With DFT (PBEsol), we obtain for cubic AgCuInSc (space group F-43m) (+2% (001) biaxial strain, out-of-plane dimension fixed) an average DOS within approximately ±0.2 eV of the Fermi level of 0.396 states/eV per atom, a mean carrier speed at the Fermi energy of 5.899 10⁵ m/s, an energy difference ΔE with respect to the unstrained lattice of 9.112 meV per atom and a half-trace of the in-plane stress tensor (compression negative) of 3.967 GPa.